TASK on r²SCAN+rVV10 geometries gives a shorted capacitor of tetragonal (P4mm) BaTiO3 (001) between RuO2-ended SrRuO3(001) electrodes (17 cation planes thick, ending in BaO, cubic perovskite SrRuO3 strained to fit the film, abrupt single-domain model, with Ca in place of all the outermost cations at its top interface) (remark: not checked against measurements; sensitive to spin; a band edge is near the Fermi level in r2SCAN+rVV10, so carriers may spill into the film; such voltages were far off in lab checks, mostly with the wrong sign) a top-minus-bottom electron barrier asymmetry at D = 0, expressed as a voltage of 0.05 V.
r²SCAN+rVV10 predicts that a shorted capacitor of polar (Pca21) Hf0.5Zr0.5O2 (001) between Ti-ended TiN(111) electrodes (8 cation planes thick, ordered alloy, rock-salt TiN strained to fit the film, abrupt single-domain model, polarization counted from cubic fluorite, with 1 O added for each outermost cation at its top interface) (remark: not checked against measurements; a band edge is near the Fermi level in r2SCAN+rVV10, so carriers may spill into the film; such voltages were far off in lab checks, mostly with the wrong sign) has a top-minus-bottom electron barrier asymmetry at D = 0, expressed as a voltage of 0.25 V.
RPBE on r²SCAN+rVV10 geometries gives a shorted capacitor of tetragonal (P4mm) BaTiO3 (001) between Ir(001) electrodes (16 cation planes thick, ending in TiO2 below and BaO above, fcc Ir strained to fit the film, abrupt single-domain model) (remark: not checked against measurements; carriers spilled into the film in r2SCAN+rVV10, so barriers and fields reflect a pinned band edge, not the interface; such voltages were far off in lab checks, mostly with the wrong sign) a top-minus-bottom electron barrier asymmetry at D = 0, expressed as a voltage of 0.28 V.
r²SCAN+rVV10 gives a wurtzite Al0.67Sc0.33N(0001) capacitor with short-circuited Pt(111) electrodes (8 cation planes thick, ordered alloy with zigzag chains of the rarer cation, fcc Pt strained to fit the film, abrupt single-domain model, with Al in place of all the outermost cations at its top interface) (remark: not checked against measurements; such voltages were far off in lab checks, mostly with the wrong sign) a top-minus-bottom electron barrier asymmetry at D = 0, expressed as a voltage of -0.02 V.
TASK on r²SCAN+rVV10 geometries gives a short-circuited Ru(0001)/Hf0.5Zr0.5O2(111)/Ru(0001) capacitor with a polar Pca2_1 film (6 cation planes thick, ordered alloy, hcp Ru strained to fit the film, abrupt single-domain model, polarization counted from cubic fluorite, with 1/2 H added for each outermost cation at its top interface) (remark: not checked against measurements; such voltages were far off in lab checks, mostly with the wrong sign) a top-minus-bottom electron barrier asymmetry at D = 0, expressed as a voltage of 0.00 V.
LDA on r²SCAN+rVV10 geometries gives a shorted capacitor of polar (Pca21) Hf0.5Zr0.5O2 (001) between Mo(110) electrodes (8 cation planes thick, ordered alloy, bcc Mo strained to fit the film, abrupt single-domain model, polarization counted from cubic fluorite, with Al in place of all the outermost cations and 1/2 O removed for each outermost cation at its top interface) (remark: not checked against measurements; such voltages were far off in lab checks, mostly with the wrong sign) a top-minus-bottom electron barrier asymmetry at D = 0, expressed as a voltage of 0.39 V.
TASK on r²SCAN+rVV10 geometries gives an MFM capacitor of tetragonal (P4mm) KNbO3 (001) with its TiC(001) top and bottom electrodes shorted (16 cation planes thick, ending in NbO2 below and KO above, rock-salt TiC strained to fit the film, abrupt single-domain model) (remark: not checked against measurements; the electrode is strained by up to 8.1%; sensitive to the k-mesh; carriers spilled into the film in r2SCAN+rVV10, so barriers and fields reflect a pinned band edge, not the interface; such voltages were far off in lab checks, mostly with the wrong sign) a top-minus-bottom electron barrier asymmetry at D = 0, expressed as a voltage of 0.27 V.
TASK on r²SCAN+rVV10 geometries gives an MFM capacitor of tetragonal (P4mm) BaTiO3 (001) with its TiN(001) top and bottom electrodes shorted (16 cation planes thick, ending in TiO2 below and BaO above, rock-salt TiN strained to fit the film, abrupt single-domain model) (remark: not checked against measurements; the electrode is strained by up to 6.1%; carriers spilled into the film in r2SCAN+rVV10, so barriers and fields reflect a pinned band edge, not the interface; rough, as the potential in the film isn't linear; such voltages were far off in lab checks, mostly with the wrong sign) a top-minus-bottom electron barrier asymmetry at D = 0, expressed as a voltage of -0.31 V.
PBEsol on r²SCAN+rVV10 geometries gives a shorted capacitor of wurtzite Al0.67Sc0.33N (0001) between Al(111) electrodes (8 cation planes thick, ordered alloy with zigzag chains of the rarer cation, fcc Al strained to fit the film, abrupt single-domain model, with 1/3 F added for each outermost cation at its top interface) (remark: not checked against measurements; an electrode reconstructed; such voltages were far off in lab checks, mostly with the wrong sign) a top-minus-bottom electron barrier asymmetry at D = 0, expressed as a voltage of 0.29 V.
RPBE on r²SCAN+rVV10 geometries gives a short-circuited W(110)/Hf0.5Zr0.5O2(001)/W(110) capacitor with a polar Pca2_1 film (8 cation planes thick, ordered alloy, bcc W strained to fit the film, abrupt single-domain model, polarization counted from cubic fluorite, with La in place of all the outermost cations and 1/2 O removed for each outermost cation at its top interface) (remark: not checked against measurements; such voltages were far off in lab checks, mostly with the wrong sign) a top-minus-bottom electron barrier asymmetry at D = 0, expressed as a voltage of 0.22 V.
RPBE on r²SCAN+rVV10 geometries gives a short-circuited TiN(111)/Al0.67Sc0.33N(0001)/TiN(111) capacitor with a wurtzite film and Ti-terminated electrodes (8 cation planes thick, ordered alloy with zigzag chains of the rarer cation, rock-salt TiN strained to fit the film, abrupt single-domain model, with 2/3 N added for each outermost cation at its top interface) (remark: not checked against measurements; the electrode is strained by up to 5.6%; an electrode reconstructed; such voltages were far off in lab checks, mostly with the wrong sign) a top-minus-bottom electron barrier asymmetry at D = 0, expressed as a voltage of 0.60 V.
TASK on r²SCAN+rVV10 geometries gives an MFM capacitor of tetragonal (P4mm) PbTiO3 (001) with its TiN(001) top and bottom electrodes shorted (16 cation planes thick, ending in TiO2 below and PbO above, rock-salt TiN strained to fit the film, abrupt single-domain model) (remark: not checked against measurements; the electrode is strained by up to 8.1%; sensitive to the k-mesh; carriers spilled into the film in r2SCAN+rVV10, so barriers and fields reflect a pinned band edge, not the interface; such voltages were far off in lab checks, mostly with the wrong sign) a top-minus-bottom electron barrier asymmetry at D = 0, expressed as a voltage of 0.00 V.
r²SCAN+rVV10 predicts that a short-circuited capacitor of tetragonal P4mm BaTiO3(001) with Co-terminated CoAl(001) electrodes (16 cation planes thick, ending in TiO2 below and BaO above, CsCl-type CoAl strained to fit the film, abrupt single-domain model) (remark: not checked against measurements; carriers spilled into the film in r2SCAN+rVV10, so barriers and fields reflect a pinned band edge, not the interface; sensitive to spin; such voltages were far off in lab checks, mostly with the wrong sign) has a top-minus-bottom electron barrier asymmetry at D = 0, expressed as a voltage of -0.08 V.
RPBE on r²SCAN+rVV10 geometries predicts that a shorted capacitor of wurtzite Al0.67Sc0.33N (0001) on Pt(111) and under Ti-ended TiN(111) (8 cation planes thick, ordered alloy with zigzag chains of the rarer cation, fcc Pt and rock-salt TiN strained to fit the film, abrupt single-domain model) (remark: not checked against measurements; the top electrode is strained by up to 5.6%; such voltages were far off in lab checks, mostly with the wrong sign) has a top-minus-bottom electron barrier asymmetry at D = 0, expressed as a voltage of -0.73 V.